Calculations on RbTlAu2Se2 in Amm2 with r2SCAN+rVV10 yield an E_form of -0.53 eV/atom.

With r2SCAN+rVV10, we obtain for KYHgCl6 in P-31c an E_form of -1.98 eV/atom.

Calculations on 2H-silver ferrite in P6_3/mmc with r2SCAN+U yield a G-modulus of 40.8 GPa, a modulus of elasticity of 112 GPa, a Poisson's ratio (μ) of 0.37, a D_calc of 6.51 g/cm3, a K of 143 GPa and an A^U of 7.2. Experimentally, AgFeO2 (delafossite, R-3m) has a density of 6.39 g/cm³ (single crystal, Berman balance in toluene).

Calculations on Ti3Te2Se2 in C2/m with r²SCAN yield a NN Ti–Se separation of 2.58 Å and a NN Ti–Te separation of 2.79 Å.

Calculations on RuNi2AgO6 in R3 with HSE yield a largest magnitude of the magnetisation integrated over one Ni-centred atomic sphere of 1.66 μ_B, a largest magnitude of the magnetisation integrated over one Ru-centred atomic sphere of 1.42 μ_B, a largest magnitude of the magnetisation integrated over one Ag-centred atomic sphere of 0.60 μ_B and a largest magnitude of the magnetisation integrated over one O-centred atomic sphere of 0.21 μ_B.

Calculations on Y2La2CSb2 in I4/mmm with r2SCAN+rVV10 yield a stiffness matrix element C11 of 144 GPa, a stiffness matrix element C12 of 32.9 GPa, a stiffness matrix element C13 of 38.1 GPa, a stiffness matrix element C33 of 129 GPa, a stiffness matrix element C44 of 18.2 GPa and a stiffness matrix element C66 of 62.1 GPa.

Calculations on InY2O4Br in Cmcm with r2SCAN shifted to the HSE06 gap yield an index of refraction for a-polarized light (589 nm) of 1.98, a b-axis refractive index at 589 nm of 1.98 and a n_c(589 nm) of 1.97.

With r2SCAN+rVV10, we obtain for Cu2Sb (dicopper antimonide) in C2/m an imaginary dielectric function ε_2 (interband only) at 0.5 eV of 75, an imaginary dielectric function ε_2 (interband only) at 0.75 eV of 61, an imaginary dielectric function ε_2 (interband only) at 1 eV of 41, an imaginary dielectric function ε_2 (interband only) at 1.25 eV of 31, an imaginary dielectric function ε_2 (interband only) at 1.5 eV of 25 and an imaginary dielectric function ε_2 (interband only) at 2 eV of 18.